DFT results

compound & symmetry & case & theory & remark & result \\
\hline
PbZnSiSe4 & I-4 & - & r2SCAN+rVV10 & - & enthalpy of formation -0.50 eV/atom \\
Ag5CuSb2 & Pm & - & PET-MAD-S 1.6 (machine-learned potential) & - & average volume per atom 18.7 Å3/atom \\
HfGeSi4N8 & Pm & ε_biax = +1.2% in the (001) plane & PBE & - & directionally averaged hole effective mass (harmonic mean) 1.356 m_0 \\
VSnS2Se2 & - & sheet, +1.5% uniaxial strain in its plane, at right angles to a shortest lattice vector, other dimensions held & PBE & - & E_vac − E_F 5.69 eV \\
Bi2Sb4Se6Te3 & - & isolated sheet & PBE & - & electron band mass 0.10 m_0 \\
Ba4Cd3Cr2As6 & Cmcm & - & PBE & - & maximum local spin moment 3.830 μB \\
TaAl & Pm-3m & - & PET-OMAD-S (machine-learned potential) & - & energy per atom referenced to the C2/m structure 214.8 meV per atom \\
ordered CuIn0.5Ga0.5O2 & P-3m1 & ε_biax = +2% in the (10-10) plane & PBE & - & average volume per atom 13.1 Å3/atom \\
Rb2CdSeSO6 & R-3m & - & HSE06 & - & calculated minimum direct energy gap 5.133 eV \\
ordered AlP0.75As0.25 & Amm2 & - & PET-OMat-S (machine-learned potential) & - & incompressibility 79 GPa \\
MoReC2S2 & P2/m & - & LDA & - & ρ_calc 7.488 g cm⁻³; mean nearest-neighbour (NN) spacing 2.121 Å; a 4.891 Å; b 3.009 Å; cell length c 5.682 Å; cell angle beta (conventional cell) 100.9 ° \\
Pb3HfZrTiO9 & P3m1 & +2% biaxial strain in (0001), no Poisson relaxation & PBEsol & doubtful & electron band mass 0.58 m_0 \\
NaPSeTe & P3m1 & - & PET-OMAD-S+D3(BJ) (machine-learned potential) & - & enthalpy of formation 0.00 eV/atom \\
AgCuAl & P3m1 & - & PBEsol & - & average volume per atom 14.6 Å3/atom \\
Ba2ZrGeO6 & Amm2 & - & PBEsol & - & incompressibility 125 GPa \\
Hf2ZrS2Se4 & - & isolated sheet, biaxial strain ε_∥ = +2% & r2SCAN & - & ionisation energy 6.23 eV \\